[transition-state theory on HSE06-D3(BJ)//r2SCAN+rVV10] non-crystalline HfO2 with 6.7 surface OH groups per square nanometer, reaction O-H* + Hf(OtBu)4 → O-Hf(OtBu)3* + tBuOH (Hf(OtBu)4 = tetrakis(tert-butoxo)hafnium) at a full inhibitor layer of butylphosphonic acid (bound by BuPO3H2 + OH* → PC4H10O3* + H2O; 3.3 per nm²), less one molecule per cell,, in-plane cell area 1.19 nm², pressure of the gas 10 Pa (remark: not checked against measurements; a surface atom is drawn up, over an unknown barrier; an unconfirmed saddle; crowded by its periodic images; one patch of a glass that a learned potential made; the separated products may be too high; with estimated vibrations): log10 of the net rate per site in s⁻¹ at 150 °C, ignoring competing reactions = -2.7, log10 of the net rate per site in s⁻¹ at 250 °C, ignoring competing reactions = -2.5, log10 of the net rate per site in s⁻¹ at 350 °C, ignoring competing reactions = -2.4
[transition-state theory on rev-vdW-DF2//r2SCAN+rVV10] Cu2O(100) with a bridging OH density of 5.6 nm⁻², as a model of the native oxide on Cu, reaction C6H6N* + H2O → aniline + OH* at a full inhibitor layer of aniline (bound by aniline + OH* → C6H6N* + H2O; 4.2 per nm²), in-plane cell area 1.43 nm², pressure of the gas 10 Pa (remark: r2SCAN+rVV10 missed its lab check on layers' densities and losses; a higher saddle may lie on the way; an unconfirmed saddle; the top comes before the co-reactant splits; with estimated vibrations): log10 of the net rate per site in s⁻¹ at 150 °C, ignoring competing reactions = -8.8, log10 of the net rate per site in s⁻¹ at 250 °C, ignoring competing reactions = -6.6, log10 of the net rate per site in s⁻¹ at 350 °C, ignoring competing reactions = -5.2, log10 of the net rate per site in s⁻¹ at 450 °C, ignoring competing reactions = -4.2
[transition-state theory on r2SCAN+rVV10] bare Ru(0001), reaction Ru(EtCp)(NC4H4) → C11H12NRu* + H* (by C-H scission; Ru(EtCp)(NC4H4) = (ethylcyclopentadienyl)(pyrrolyl)ruthenium) at a full inhibitor layer of bis(dimethylamino)dimethylsilane (bound by SiMe2(NMe2)2 → SiC6H17N2* + ½ H2; 1.9 per nm²), 1.57 nm² cell, gas at 10 Pa (remark: not checked against measurements; an unconfirmed saddle; assumes that the H is carried off; with estimated vibrations): log10 of the net rate per site in s⁻¹ at 150 °C, ignoring competing reactions = -6.3, log10 of the net rate per site in s⁻¹ at 250 °C, ignoring competing reactions = -5.4, log10 of the net rate per site in s⁻¹ at 350 °C, ignoring competing reactions = -4.7
[transition-state theory on HSE06-D3(BJ)//r2SCAN+rVV10] amorphous Si3N4 with surface densities of 4.3 NH2 and 4.3 NH per nm², reaction N-H* + AlMe3 → N-AlMe2* + CH4 (AlMe3 = trimethylaluminium), in-plane cell area 1.16 nm², pressure of the gas 10 Pa (remark: r2SCAN+rVV10 missed its lab check on sticking probabilities; its edge-sharing tetrahedra may be unusually reactive; one patch of a glass that a learned potential made; the slab has a lower form): log10 of the net rate per site in s⁻¹ at 150 °C, ignoring competing reactions = 0.7, log10 of the net rate per site in s⁻¹ at 250 °C, ignoring competing reactions = 2.9, log10 of the net rate per site in s⁻¹ at 350 °C, ignoring competing reactions = 3.4, log10 of the net rate per site in s⁻¹ at 450 °C, ignoring competing reactions = 2.7
[transition-state theory on r2SCAN+rVV10] non-crystalline Al2O3 with 7.2 surface OH groups per square nanometer, reaction [C6H5N]H* + AlMe2(OiPr) → [C6H5N]AlMe(OiPr)* + CH4 (AlMe2(OiPr) = isopropoxodimethylaluminium) at a full inhibitor layer of aniline (bound by aniline + OH* → C6H6N* + H2O; 4.5 per nm²), less one molecule per cell,, in-plane cell area 1.11 nm², pressure of the gas 10 Pa (remark: not checked against measurements; one patch of a glass that a learned potential made; the slab has a lower form; with estimated vibrations): log10 of the net rate per site in s⁻¹ at 150 °C, ignoring competing reactions = -5.8, log10 of the net rate per site in s⁻¹ at 250 °C, ignoring competing reactions = -5.8, log10 of the net rate per site in s⁻¹ at 350 °C, ignoring competing reactions = -5.8
[transition-state theory on r2SCAN+rVV10] bare W(110) surface, reaction [C4H10O3P]H* + Hf(MeCp)2Me(OMe) → [C4H10O3P]Hf(MeCp)2(OMe)* + CH4 (Hf(MeCp)2Me(OMe) = methoxo(methyl)bis(methylcyclopentadienyl)hafnium) at a full inhibitor layer of butylphosphonic acid (bound by BuPO3H2 → PC4H10O3* + ½ H2; 5.4 per nm²), less one molecule per cell,, in-plane cell area 1.48 nm², pressure of the gas 10 Pa (remark: not checked against measurements; a spectator ligand has slipped on or left its metal; the reference layer relaxed to a lower form; with estimated vibrations): log10 of the net rate per site in s⁻¹ at 150 °C, ignoring competing reactions = -15.6, log10 of the net rate per site in s⁻¹ at 250 °C, ignoring competing reactions = -13.6, log10 of the net rate per site in s⁻¹ at 350 °C, ignoring competing reactions = -12.2
[transition-state theory on optB88-vdW//r2SCAN+rVV10] bare Cu(111), reaction [C2F3O2]* + Ru(tmm)(CO)3 → [C2F3O2]Ru(tmm)(CO)2* + CO (Ru(tmm)(CO)3 = tricarbonyl(trimethylenemethane)ruthenium) at a full inhibitor layer of CF3COOH (bound by CF3COOH → C2O2F3* + ½ H2; 6.1 per nm²), less one molecule per cell,, 1.48 nm² cell, gas at 10 Pa (remark: not checked against measurements; no saddle was found; the products lie above the transition state; with estimated vibrations): log10 of the net rate per site in s⁻¹ at 150 °C, ignoring competing reactions = -19.1, log10 of the net rate per site in s⁻¹ at 250 °C, ignoring competing reactions = -15.5, log10 of the net rate per site in s⁻¹ at 350 °C, ignoring competing reactions = -13.1
[transition-state theory on r2SCAN+rVV10] methylated a-SiO2 slab modeling SiOCH, bearing 2.8 Si-CH3 groups and 1.4 OH groups per nm², reaction O-H* + acetone → O-(acetone·H)*, in-plane cell area 1.45 nm², pressure of the gas 10 Pa (remark: this method missed its lab check on sticking probabilities; one patch of a glass that a learned potential made; the product can fall back, so it assumes a further step that takes 1 s; the slab may have a lower form): log10 of the net rate per site in s⁻¹ at 150 °C, ignoring competing reactions = -12.8, log10 of the net rate per site in s⁻¹ at 250 °C, ignoring competing reactions = -11.2, log10 of the net rate per site in s⁻¹ at 350 °C, ignoring competing reactions = -11.6, log10 of the net rate per site in s⁻¹ at 450 °C, ignoring competing reactions = -12.0
[transition-state theory on optB88-vdW//r2SCAN+rVV10] bare Mo(110), reaction Hf(OiPr)4 → Hf(OiPr)3* + OiPr* (Hf(OiPr)4 = tetraisopropoxohafnium), 1.54 nm² cell, gas at 10 Pa (remark: r2SCAN+rVV10 missed its lab check on sticking probabilities; the product can fall back, so it assumes a further step that takes 1 s): log10 of the net rate per site in s⁻¹ at 150 °C, ignoring competing reactions = 3.8, log10 of the net rate per site in s⁻¹ at 250 °C, ignoring competing reactions = 3.4, log10 of the net rate per site in s⁻¹ at 350 °C, ignoring competing reactions = 3.1, log10 of the net rate per site in s⁻¹ at 450 °C, ignoring competing reactions = 2.9
[transition-state theory on r2SCAN+rVV10] hydroxylated m-ZrO2(-111) with 4.5 bridging OH/nm², reaction [C6H6N]* + Ru(tmm)(CO)3 → [C6H6N]Ru(tmm)(CO)2* + CO (Ru(tmm)(CO)3 = tricarbonyl(trimethylenemethane)ruthenium) at a full inhibitor layer of aniline (bound by aniline + OH* → C6H6N* + H2O; 2.3 per nm²), less one molecule per cell,, in-plane cell area 1.33 nm², pressure of the gas 10 Pa (remark: not checked against measurements; an unconfirmed saddle; the separated products may be too high; with estimated vibrations): log10 of the net rate per site in s⁻¹ at 150 °C, ignoring competing reactions = -13.2, log10 of the net rate per site in s⁻¹ at 250 °C, ignoring competing reactions = -10.6, log10 of the net rate per site in s⁻¹ at 350 °C, ignoring competing reactions = -8.9
[transition-state theory on rev-vdW-DF2//r2SCAN+rVV10] Si(100)-(2×1), with one OH and one H on each dimer, and every OH on the same side of the row, reaction O-H* + MoO2Cl2 → O-MoO2Cl* + HCl at a full inhibitor layer of (dimethylamino)trimethylsilane (bound by SiMe3(NMe2) + H* → SiC3H9* + C2H7N; 3.4 per nm²), less one molecule per cell,, 1.18 nm² cell, gas at 10 Pa (remark: not checked against measurements; an unconfirmed saddle; with estimated vibrations): log10 of the net rate per site in s⁻¹ at 250 °C, ignoring competing reactions = -2.4, log10 of the net rate per site in s⁻¹ at 400 °C, ignoring competing reactions = -2.1, log10 of the net rate per site in s⁻¹ at 550 °C, ignoring competing reactions = -1.9
[transition-state theory on r2SCAN+rVV10] bare TiN(100) slab, reaction [C2H3O2]* + Ru(dmbd)(CO)3 → [C2H3O2]Ru(dmbd)(CO)2* + CO (Ru(dmbd)(CO)3 = tricarbonyl(2,3-dimethylbutadiene)ruthenium) at a full inhibitor layer of acetic acid (bound by AcOH → C2H3O2* + ½ H2; 5.6 per nm²), less one molecule per cell,, in-plane cell area 1.78 nm², pressure of the gas 10 Pa (remark: not checked against measurements; a spectator ligand has slipped on or left its metal; an upper limit; assumes that the by-product leaves freely; no saddle was found; the final products' energy is unknown; the products lie above the transition state; with estimated vibrations): log10 of the net rate per site in s⁻¹ at 150 °C, ignoring competing reactions = -23.1, log10 of the net rate per site in s⁻¹ at 250 °C, ignoring competing reactions = -19.2, log10 of the net rate per site in s⁻¹ at 350 °C, ignoring competing reactions = -16.6